First-principles data

According to r²SCAN+rVV10//rev-vdW-DF2, the decomposition of adsorbed Hf(CH3) to adsorbed Hf(CH2) and adsorbed H on silicon-terminated HfSi(210) (indexed with b < c < a) (remark: the same calculation in rev-vdW-DF2 missed its lab check) has an Ea from the adsorbed reactant of 1.10 eV. According to r²SCAN+rVV10, La-doped polar orthorhombic ZrO2 (Pca2₁) with La on 6.25% of cation sites and charge-compensating vacancies on 1.56% of O sites (Zr30La2O63 SQS supercell, one configuration, matched to the polar phase's (111) plane at -2% biaxial strain, own lowest-energy orientation) has a Bader charge of La (average) of 2.14 e, a Bader charge of Zr (average) of 2.68 e and a Bader charge of O (average) of -1.34 e.